Simulation summary

formula  space group  case  theory  remark  result
aqueous half-reaction [Sn(OH)(H2O)5]³⁺ + 2 e⁻ ⇌ [Sn(OH)(H2O)3]⁺ + 2 H2O  -  -  ωB97M-V/SMD//B3LYP-D4 with no outer waters and a literature proton hydration energy  this method missed its lab check; the method's mean absolute error on like measurements is 0.49 V  E° vs SHE 1.04 V
Zr (zirconium)  P63/mmc  H_i diffusion  PBEsol on rescaled r2SCAN geometries  the same calculation in r2SCAN missed its lab check on activation energies  migration energy for three-dimensional diffusion excluding zero-point energy 0.43 eV; migration energy Em for three-dimensional diffusion including r2SCAN ZPE 0.47 eV
the gas-phase reaction Ti(tBu)4 → TiH(tBu)3 + Me2C=CH2  -  -  PBE0-D3(BJ)  not checked against measurements  enthalpy of activation at 298 K (one step) 167.2 kJ/mol; Δ‡S (one step, 298 K, 1 bar) 12 J/(mol K)
hydrogenated amorphous silicon carbonitride (a-SiCN:H, 39 at.% H, Si36N22C28H54 cell)  -  reaction Si-CH3 + HF → Si-F + CH4 of one molecule with one Si-CH3 bond, at one 1.87 Å bond picked as typical, with the attacked Si bonded to 1 H and 3 C, and the leaving C to 3 H and 1 Si at angles of 105°, 113° and 114° to the bond  PBE0-D3(BJ) on r2SCAN+rVV10 geometries  barely checked against measurements; the glass is a bond-switching model; probably about 0.2 eV too low, to judge by coupled cluster on molecules  ΔE‡ (relative to the separated gas molecule and glass) 1.55 eV; barrier to reaction from the molecule's energetically most favourable state beside the bond 2.06 eV
hydroxylated α-Al2O3(0001) with 15.3 bridging OH/nm²  -  reaction O-H* + Mo(NtBu)2(NMe2)2 → O-Mo(NtBu)2(NMe2)* + HNMe2 (first ligand exchange), 1.37 nm² cell  r2SCAN+rVV10  -  QTAIM (Bader) charge of the reacting H atom at the transition state 0.58 e; QTAIM (Bader) charge of the reacting Mo atom at the transition state 2.32 e; QTAIM (Bader) charge of the reacting N atom at the transition state -1.15 e
HF-assisted hydrolysis of the Si-F bond of SiH2(SiH3)-F (cluster model of halogen-etched Si) in water  -  3 further explicit waters, etchant at 1 mol/L, associative path  ωB97M-V/SMD//B3LYP-D4  this method missed its lab check  Eel(reactant complex) − Eel(separated reactants) -28.4 kJ/mol; electronic energy change on forming the intermediate adduct from the isolated reactants -27.9 kJ/mol; relative electronic energy of TS2 (Si–F scission with 2 H transfers, separated reactants = 0) 6.6 kJ/mol; ΔE_elec of the product complex vs. separated reactants -5.9 kJ/mol
gaseous SnH2Et2⁺  -  doublet, cation of: diethyldihydridotin  ωB97X-D3(BJ)  -  Hirshfeld partial charge on tin 0.63 e; Hirshfeld charge on each terminal H atom bonded to the central Sn -0.04 e; least positive Hirshfeld charge on one ethyl ligand 0.08 e; most positive Hirshfeld charge on one ethyl ligand 0.37 e; integrated spin density on the Sn atom (Hirshfeld partitioning) 0.20; Hirshfeld spin on each terminal H bound directly to the central Sn 0.01
AlMe2(OiPr) adsorbed on Mo(110), with half a layer of O in threefold hollows (2×1)  -  coverage 0.89 per nm², intact  r2SCAN+rVV10  at best metastable, as a reacted form is lower in r2SCAN+rVV10  surface deformation energy 0.39 eV; E_def(adsorbate) 1.15 eV; adsorbate-slab interaction energy, excluding deformation energies -4.07 eV; nonlocal correlation contribution to the adsorption energy (dispersion) -0.75 eV
H-loss channel forming NCl⁻ in DEA to gaseous NHCl  -  -  B2GP-PLYP-D3(BJ)//ωB97X-D3(BJ)  not checked against measurements  thermochemical threshold at 0 K 2.59 eV
H2O/InP(110), clean surface  -  coverage 0.68 per nm², intact  RPA@PBEsol//r2SCAN+rVV10  this method missed its lab check  Ead (negative values indicate attraction to the surface) -0.76 eV
In2O3 in the amorphous state  -  O atom (bonded to 4 In; 3.99 Å from the defect) at an O vacancy holding one H (charge +1; as H on metal; the missing O was bonded to 3 In; nearest metals In at 2.2 Å, In at 2.2 Å, In at 2.3 Å, In at 3.8 Å and In at 3.8 Å)  r²SCAN  such values missed their lab check; a learned potential made the glass  ¹⁷O NMR quadrupolar coupling parameter C_Q 2.41 MHz; EFG asymmetry parameter η 0.24
a free-standing (100) film of 6 cation layers cut from non-polar orthorhombic (Pbcn) HfO2  -  indexed on a 4.9 × 5.7 × 5.2 Å cell, with 2 H2O taken up on each face per 30 Å² cell  HSE06 on r2SCAN+rVV10 geometries  this method missed its lab check; sensitive to the arrangement of H; the k-mesh can miss a band edge  bulk-referenced ionization potential (average of the two surfaces) 8.33 eV